Q³ α-cristobalite SiO2(101) surface (4.9 SiOH nm⁻²), band of the O-C stretch of CH3 bonded to O (the lower in wavenumber of 2 such; one mode per cell) at the reacting site after the step O-Hf(OMe)3* → O-HfH(OMe)2* + H2C=O (earlier: Hf(OMe)4 monomer binds at O-H and loses OMe as MeOH), 1.6 nm² per periodic cell / r2SCAN+rVV10 (remark: the product may have lower forms) / mean length of the stretching bonds 1.429 Å / Cartesian force constant between the bond's two atoms (along the bond) 19.6 eV/Å² / share of the named motion in the band 80 %